Formula	Space group	Case	Method	Remark	Result	measured
IrPdSi2	Pmn21	+1.5% biaxial strain in the (001) plane	PBEsol	-	density of states within about 0.2 eV of the Fermi level 0.179 states/eV per atom; energy relative to the unstrained cell 6.428 meV/atom; mean in-plane stress, positive in tension 4.846 GPa	-
Mg$_{3}$Sb$_{2}$P$_{4}$	P-43m, no. 215	+3.6% isotropic strain within the (001) plane	PBE	-	density of states within about 0.2 eV of the Fermi level 0.206 states/eV per atom; mean in-plane stress, positive in tension 2.285 GPa	-
fcc antimony	-	-	PBE	-	density of states within about 0.2 eV of the Fermi level 0.717 states/eV per atom; mean Fermi velocity 13.45 10⁵ m/s	-
gallium antimonide	I-4m2, no. 119	P = 1 GPa	optB88-vdW	-	density of states within about 0.2 eV of the Fermi level 0.416 states/eV per atom; mean Fermi velocity 11.35 10⁵ m/s	-
Co$_{3}$Ag$_{3}$Sn$_{2}$	P4mm, no. 99	P = 10 GPa	PBEsol	-	density of states within about 0.2 eV of the Fermi level 0.708 states/eV per atom; spin polarisation near the Fermi level -22.94 %; largest spin moment on one atom 0.435 μB	-
hcp Co	P63/mmc	-	PBEsol	-	density of states within about 0.2 eV of the Fermi level 0.840 states/eV per atom; mean Fermi velocity 3.783 10⁵ m/s; spin polarisation near the Fermi level -61.23 %; largest spin moment on one atom 1.573 μB	ordered moment = 1.72 μB (for Co, 0 K, neutron diffraction)
T′-lanthanum cuprate	I4/mmm, no. 139	uniaxial [100] strain of +1.5%, laterally clamped	PBEsol	doubtful	density of states within about 0.2 eV of the Fermi level 0.141 states/eV per atom	-
AgCuMn2As2	Pmm2	-	PBEsol	-	density of states within about 0.2 eV of the Fermi level 0.306 states/eV per atom; largest spin moment on one atom 3.300 μB	-
LuNi$_{4}$Sn	F-43m, no. 216	-1% isotropic strain within the (001) plane	PBE	-	density of states within about 0.2 eV of the Fermi level 0.842 states/eV per atom	-
Ru$_{3}$Pt	Imm2, no. 44	+1.5% isotropic strain within the (001) plane	PBE	-	density of states within about 0.2 eV of the Fermi level 1.200 states/eV per atom; mean Fermi velocity 3.622 10⁵ m/s; mean in-plane stress, positive in tension 8.050 GPa	-
NbSbBr	P3m1	-0.5% biaxial strain in the (0001) plane	WC	-	density of states within about 0.2 eV of the Fermi level 0.626 states/eV per atom; mean Fermi velocity 3.769 10⁵ m/s	-
ThGeS	I4/mmm	-	LDA	doubtful	density of states within about 0.2 eV of the Fermi level 0.256 states/eV per atom	-
tungsten phosphide	P-6m2, no. 187	under uniaxial strain of -1% in the [11-20] direction	PBE	-	density of states within about 0.2 eV of the Fermi level 0.395 states/eV per atom; mean Fermi velocity 6.640 10⁵ m/s; energy relative to the unstrained cell 1.330 meV/atom; uniaxial stress, positive in tension -2.876 GPa	-
GeBiGaS$_{4}$	I-4m2, no. 119	P = 1 GPa	PBEsol	-	density of states within about 0.2 eV of the Fermi level 0.157 states/eV per atom	-
SnGe	I-4m2	-	LAK	-	density of states within about 0.2 eV of the Fermi level 0.066 states/eV per atom	-
CdZnO2	P4/mmm	-	RPBE	doubtful	density of states within about 0.2 eV of the Fermi level 0.030 states/eV per atom	-
sulfur	Pm-3m, no. 221	under uniaxial strain of +0.5% in the [111] direction	PBE	-	density of states within about 0.2 eV of the Fermi level 0.469 states/eV per atom; mean Fermi velocity 14.68 10⁵ m/s	-
ZrMoSiGe	Pmmm, no. 47	P = 3 GPa	LDA	-	density of states within about 0.2 eV of the Fermi level 0.565 states/eV per atom; mean Fermi velocity 5.405 10⁵ m/s	-
NbCu	Pm-3m, no. 221	-	LDA	doubtful	density of states within about 0.2 eV of the Fermi level 0.652 states/eV per atom	-
MnCoPtNi	Pmmm, no. 47	-1.5% isotropic strain within the (001) plane	LDA	-	density of states within about 0.2 eV of the Fermi level 1.177 states/eV per atom; mean Fermi velocity 2.632 10⁵ m/s; spin polarisation near the Fermi level 39.03 %; largest spin moment on one atom 2.582 μB	-
Cd3B2Pb3C2	P-6m2	at 8 GPa	revPBE	-	density of states within about 0.2 eV of the Fermi level 0.349 states/eV per atom	-
Pt$_{3}$Se$_{4}$Te$_{2}$	P3m1, no. 156	-	r²SCAN+rVV10	-	density of states within about 0.2 eV of the Fermi level 0.292 states/eV per atom	-
Mn$_{6}$SnGeC$_{2}$	P4/mmm, no. 123	-4.5% isotropic strain within the (001) plane	PBEsol	-	density of states within about 0.2 eV of the Fermi level 0.684 states/eV per atom; spin polarisation near the Fermi level -35.61 %; largest spin moment on one atom 1.101 μB; energy relative to the unstrained cell 88.98 meV/atom; mean in-plane stress, positive in tension -31.81 GPa	-
ordered Sn$_{0.25}$Ge$_{0.75}$	P6$_{3}$mc, no. 186	under uniaxial strain of -1.5% in the [0001] direction	r2SCAN	-	density of states within about 0.2 eV of the Fermi level 0.034 states/eV per atom; energy relative to the unstrained cell 2.623 meV/atom; uniaxial stress, positive in tension -1.988 GPa	-
Mo₂WHfN₄	C2/m	+1% biaxial strain in the (001) plane	AM05	-	density of states within about 0.2 eV of the Fermi level 0.356 states/eV per atom	-
HfZr$_{3}$C$_{2}$N$_{2}$	Cm, no. 8	-	LDA	-	density of states within about 0.2 eV of the Fermi level 0.249 states/eV per atom	-
TiMoSi$_{4}$	Amm2, no. 38	-	PBE	-	density of states within about 0.2 eV of the Fermi level 0.560 states/eV per atom	-
YTiO3	P63/mmc	-	r2SCAN	-	density of states within about 0.2 eV of the Fermi level 0.441 states/eV per atom; spin polarisation near the Fermi level 55.40 %; largest spin moment on one atom 0.204 μB	YTiO3 (Pnma): ordered moment = 0.77 μB (powder, for Ti, low temperature, neutron diffraction)
ordered InP$_{0.5}$Sb$_{0.5}$	P3m1, no. 156	P = 3 GPa	r2SCAN	-	density of states within about 0.2 eV of the Fermi level 0.017 states/eV per atom	-
face-centered cubic niobium	-	-	LDA	doubtful	density of states within about 0.2 eV of the Fermi level 1.493 states/eV per atom	-
InGa3Te4	P3m1	+4.5% biaxial strain in the (0001) plane	rVV10	doubtful	density of states within about 0.2 eV of the Fermi level 0.042 states/eV per atom	-
VSnSe$_{4}$	P-3m1, no. 164	-	r2SCAN	-	density of states within about 0.2 eV of the Fermi level 0.443 states/eV per atom; spin polarisation near the Fermi level 71.25 %; largest spin moment on one atom 1.533 μB	-